crystal & space group & system & theory & remark & result \\
\hline
vanadium substituting for W next to a vacancy of Se in an isolated, free-standing 2H-WSe2 monolayer & - & - & r2SCAN+rVV10 & not checked against measurements & formation energy when neutral (from bcc V, bcc W and solid Se) 2.58 eV \\
4H-SiC with SiO2 films on its polar faces (model 2) & - & C dangling bond (backed by three Si) (charge 0; spin moment 1 μB; 0.9 Å into the 4H-SiC from the interface at the C face (000-1) of 4H-SiC; nearest its centre are C at 0.0 Å, Si at 1.8 Å and Si at 1.8 Å) in a stack & PBEsol on HSE06 geometries & atoms' shifts narrowly missed their lab check; one small model of the interface & defect-induced C 1s core-level binding-energy shift without final-state effects, for an individual atom 0.0 Å from the defect centre 0.49 eV; defect-induced initial-state Si 2p binding-energy shift averaged over 3 atoms 1.8 Å from the defect center -0.04 eV; defect-induced initial-state C 1s binding-energy shift averaged over 3 atoms 2.9 Å from the defect center 0.05 eV; defect-induced Si 2p core-level binding-energy shift without final-state effects, for an individual atom 2.9 Å from the defect centre 0.03 eV; defect-induced initial-state C 1s binding-energy shift averaged over 6 atoms 3.1 Å from the defect center 0.00 eV; defect-induced initial-state O 1s binding-energy shift averaged over 2 atoms 3.2 Å from the defect center -0.03 eV \\
gaseous [Sn(OH)4]2 & - & - & PBE0-D3(BJ) & - & minimum Sn-O distance from the central atom to a ligand 1.951 Å; upper end of the range of central Sn to ligand O distances 2.180 Å; partial charge on the central Sn from IAO population analysis 1.86 e; q_Bader(Sn), central atom 2.54 e; through-space distance between the two central atoms 3.409 Å \\
2H-WS2 & P63/mmc & Fe on W's site & DD-RSH-CAM & - & r_min(Fe–S), charge state q = -4 2.40 Å; iron displacement from the lattice site in the -4 charge state 0.03 Å \\
TiAl (titanium aluminide) & P4/mmm & suspended 0.45 nm diameter [001]-oriented nanowire, indices of the four-atom cell, 4 atoms per repeat, as Al2Ti2 & PBEsol on rescaled r2SCAN geometries & this method missed its lab check on elements' work functions & workfunction ϕ 3.43 eV \\
clean Cu(111) & - & surface Cu atom (bonded to 9 Cu, and to Zr of the adsorbate; 0.3 Å below the adsorbate-free surface's top heavy atom) beside intact adsorbed ZrI4, areal coverage of 1.14 per square nanometer & r2SCAN ΔSCF on r2SCAN+rVV10 geometries & its lab check passed, but had no case like this & Cu 2p3/2 XPS peak position on a Fermi-referenced binding-energy scale calibrated with one measured line 933.32 eV; Cu 2p3/2 chemical shift referenced to the substrate's own Cu 2p3/2 line 0.52 eV; Cu 2p3/2 CLS in the initial-state approximation, relative to the substrate peak 0.90 eV; core-hole screening contribution to the Cu 2p3/2 BE shift relative to the substrate signal -0.38 eV \\
6R-calcium disilicide & R-3m & - & DFT (PBEsol) & not checked against measurements & G/A (ballistic) across (0001) 0.122 ×10¹⁵ S/m²; G/A (ballistic) across (10-10) 0.223 ×10¹⁵ S/m²; G/A (ballistic) across (11-20) 0.223 ×10¹⁵ S/m²; G/A (ballistic) across (10-11) 0.225 ×10¹⁵ S/m²; orientation-averaged ballistic conductance per unit area 0.205 ×10¹⁵ S/m² \\
oxygen-vacancy–nitrogen complex near the interface of an amorphous Al2O3 film on amorphous InGaZnO4 & - & 5.1 angstroms inside the Al2O3 (amorphous) from interface 2 & hybrid DFT (HSE06) & one site in one model & total spin moment in charge state 0 1 μB; shortest interatomic distance from the N atom to a bonded neighbour, Al, charge state 0 1.793 Å; IAO atomic charge of N for the defect in charge state 0 -0.78 e; maximum Hirshfeld spin moment on a single atom (N), charge state 0 0.72 μB \\
layer of adsorbed CN on silicon-terminated NbSi2 (10-12) & - & slab area 1.53 × 10⁻¹⁴ cm² per cell & rev-vdW-DF2 & the surface itself rearranges & work function for an areal density of 10.4 adsorbates per nm² 7.34 eV; mean Bader charge per adsorbate at 10.4 per nm² -1.66 e \\
gas-phase ligand exchange Ru(C2H5)Cp(CO)2 + AlCl3 → RuCpCl(CO)2 + Al(C2H5)Cl2 & - & - & ωB97M-V//ωB97X-D3(BJ) & not checked against measurements; the saddle lies below the separated products & H(TS) − H(separated reactants) at 298 K on the singlet (S = 0) surface 24.8 kJ/mol \\
Si2N2O & Cmc21 & vacancy of N, net spin 1 μB at charge 0 and 0 μB at charge -1 & r2SCAN + one-dimensional multiphonon theory with HSE06 coupling & the same atoms are lower as another defect; other routes probably dominate; such values missed their lab check badly, and real capture can be far faster & direct multiphonon-emission cross section for valence-band hole capture at 300 K, q = -1 5.7e-19 cm² \\
ordered Hf0.5Zr0.5O2 & Pc & zirconium-site lanthanum, polar orthorhombic phase, Hf and Zr in alternate (001) planes, charge +2, spin 3/2, about C1 symmetry, nucleus: O with 1 O at 2.09 Å, 2 Zr at 2.20 to 2.27 Å and 2 Hf at 2.21 to 2.32 Å, 6.37 Å from the atom with the most spin & r2SCAN on HSE06 geometries & a lower, rearranged state exists; the ground state is unsure; the defect's images may have set the spin's place; in a test radical the isotropic part was over 25% off the all-electron value & ¹⁷O A_iso -27.7 MHz; axial component of the ¹⁷O hyperfine tensor, (A∥ − A_iso)/2 -20.5 MHz \\
SiH3N(CH2)(CH3) + HCl abstraction channel of the gas-phase Cl + SiH3N(CH3)2 reaction & - & - & PW6B95-D3(BJ)//ωB97X-D3(BJ) & - & ΔH_r(T = 298 K) -52.3 kJ/mol \\
β-silicon nitride & - & nitrogen-site oxygen, N site, CN = 3 (Si), d_avg = 1.73 Å, M = 0 μB (q = +1), 1 μB (q = 0) & DFT (r2SCAN) & one charge is never the lowest (negative U); such energies were too low in their lab check & vertical absorption energy for exciting an electron from the defect at charge 0 to the conduction band 4.21 eV; classical (Franck-Condon) emission energy for radiative hole capture at charge 0 0.78 eV \\
L21 AlHfNi2 & - & r2SCAN lattice parameters and atomic positions & DFT (PBEsol) & - & G/A (ballistic) across (001) 0.703 ×10¹⁵ S/m²; G/A (ballistic) across (110) 0.801 ×10¹⁵ S/m²; G/A (ballistic) across (111) 0.868 ×10¹⁵ S/m² \\
clean W(110) & - & reaction HfCl4 → HfCl3* + Cl* at a full inhibitor layer of trichloro(propyl)silane (bound by Si(nPr)Cl3 → SiC3H7* + 3 Cl*; 1.3 per nm²), less one molecule per cell,, 10 Pa gas pressure, 1.48 nm² cell & transition-state theory on optB88-vdW//r2SCAN+rVV10 & not checked against measurements; with estimated vibrations & activation energy of the reaction from the adsorbed state, from the local Arrhenius slope at 250 °C 0.36 eV; log k (base 10, k in s⁻¹) for the surface reaction from the adsorbed state at 250 °C 9.6; log10 k_r (reverse reaction, k_r in s⁻¹) at 250 °C 9.8; log10 of the site-normalized forward reaction rate in s⁻¹ at 250 °C, treating the reaction as irreversible 4.1 \\
gas-phase reaction Al(CH3)2Cl → Al(CH2)Cl + CH4 & - & - & transition-state theory on PBE0-D3(BJ) with Lindemann falloff & the same calculation in ωB97M-V missed its lab check on main-group rates & base-10 logarithm of the reaction rate constant in s⁻¹ at 300 °C in N2 at 100 Pa -17.3 \\
beta-gallia & C2/m & gallium-site calcium, defect of charge -1 on the octahedral gallium site, ignoring scattering by free electrons and holes, mean over crystal directions & HSE06 (partly with r2SCAN force constants) + T-matrix and Boltzmann transport & the same calculation in r2SCAN missed its lab check on dopants that give free carriers; the defect's scattering is probably a little low & lattice thermal conductivity κ_L (300 K, 1e17 defects/cm³) 16.2 W/m-K; phonon thermal conductivity at 300 K and a defect density of 1 × 10¹⁸ cm⁻³ 16.2 W/m-K; κ_ph (T = 300 K, n_def = 1 × 10¹⁹ cm⁻³) 16.1 W/m-K; phonon thermal conductivity at 300 K and a defect density of 1 × 10²⁰ cm⁻³ 14.8 W/m-K; lattice part of the thermal conductivity at 300 K with 1 × 10²¹ defects per cm³ 9.96 W/m-K \\
tetragonal-phase (P4mm) PbTiO3(001) with SrO-terminated SrRuO3(001) top and bottom contacts shorted together & - & 17 cation planes with TiO2 outermost, ε_biaxial = -3%, SrRuO3 (Pm-3m perovskite) strained to the film's in-plane cell, sharp-interface monodomain model & LDA on r2SCAN+rVV10 geometries & the same calculation in r2SCAN+rVV10 missed its lab check; sensitive to spin; carriers spilled into the film in r2SCAN+rVV10, so barriers and fields reflect a pinned band edge, not the interface; includes any change in the interface's bonding & Φ_n(P away from electrode) − Φ_n(P toward electrode) 2.31 eV \\
gas-phase reaction TiCl3I → TiCl2I + Cl & - & - & PBE0-D3(BJ) & - & Ti-Cl bond length to the leaving ligand in the reactant 2.163 Å; total Wiberg-Mayer bond order to the leaving ligand 1.08; relaxed bond stiffness (inverse compliance) of the bond being cleaved 266 N/m; sum of Bader atomic charges over the leaving ligand in the reactant -0.52 e; electronic dissociation energy to unrelaxed fragments 404 kJ/mol \\
rutile TiO2/SiO2 (001) superlattice & - & 1 and 3 cation planes in turn, stress-free, space group Cmmm, the ideal rutile cell's axes a ≤ b & DFT-LDA & not checked against measurements & lattice constant a 4.263 Å; b lattice parameter 4.263 Å; c-axis length 2.743 Å; V per formula unit 24.92 Å^3; maximum angular distortion of the unit cell from 90° 0.9 degrees \\
ZnInGaO4 (indium gallium zinc oxide) & R3m & gallium-site boron, ordered approximant, charge state q = +2, with B off-centering, 1 x 10^20 defects per cm³, electron–phonon scattering not included, orientational average & PBEsol (partly with r2SCAN force constants) + T-matrix and Boltzmann transport & the same calculation in r2SCAN missed its lab check on dopants that give free carriers; the defect's scattering is probably a little low; the real, disordered material conducts heat much less well & phonon thermal conductivity at 300 K with mean free paths limited to 20 nm by boundary scattering 4.19 W/m-K; phonon thermal conductivity at 300 K with mean free paths limited to 100 nm by boundary scattering 6.61 W/m-K; phonon thermal conductivity at 300 K with mean free paths limited to 1000 nm by boundary scattering 10.7 W/m-K \\
gas-phase reaction Sn(NEtMe)4 → SnH(NEtMe)3 + MeN=CHMe & - & - & ωB97M(2)//PBE0-D3(BJ) & not checked against measurements & Δ‡H at 298 K (one step) 218.5 kJ/mol \\
OH-covered SiO2 (101) surface (α-cristobalite model) with 4.9 (Si-O)3Si-OH groups per nm² & - & etch step (*O)2Si(OH)2 + H2O(g) + H2O(g) → (*O)Si(OH)3 + *OH + H2O(g) (H2O breaking the Si-O back bond, with a second H2O as the proton's relay; once the site has reacted with 1 H2O), periodic surface cell, 1.63 nm² in area & r2SCAN+rVV10 & - & r(Si-O) at the TS, bond formed 1.71 Å; O-H distance at the transition state (a bond that the reaction forms, shorter of two) 1.06 Å; O-H distance at the transition state (a bond that the reaction forms, longer of two) 1.47 Å; r‡(O-H), shorter of two cleaved bonds 1.06 Å; O-H distance at the transition state, a bond that the reaction breaks, longer of two 1.42 Å; r(Si-O) at the TS, bond broken 1.88 Å \\